Computed values

r²SCAN molecular dynamics gives the recoil ejection of OH from the surface of aminated monoclinic HfO2(001), with 3.8 bridging NH2 and 3.8 bridging OH per nm² (kick along the outward normal to the group OH as a whole, which has 2 O-Hf bonds to the surface and whose O lies 1.69 Å below the highest atom, 1.06 nm² cell at 0 K, one trajectory after a recoil of 8.422 eV) a greatest force pulling the OH back of 3.01 eV/Å, a rise of the OH at the greatest force of 0.98 Å, an angle of its flight from the normal (as the OH comes clear) of 18 degrees, a kinetic energy of its lateral motion (as the OH comes clear) of 0.14 eV, a kinetic energy of its rotation and vibration (as the OH comes clear) of 0.06 eV and a kinetic energy of the slab (as the OH comes clear) of 0.69 eV.